First-principles data

Within DFT (r2SCAN), Cu1 N2 S2 Zr2 (P2/m, no. 10) is found to have a net magnetization of 0.00 Bohr magnetons per atom.
Within DFT (LDA), B1 Ni4 P7 (R3, no. 146) is found to have a net magnetization of 0.00 Bohr magnetons per atom.
Within DFT (r2SCAN), Ag5 S6 Sr3 (P31m, no. 157) is found to have a net magnetization of 0.00 Bohr magnetons per atom.
Within DFT (r2SCAN), Ba1 Pd1 S1 (Immm, no. 71) is found to have a net magnetization of 0.00 Bohr magnetons per atom.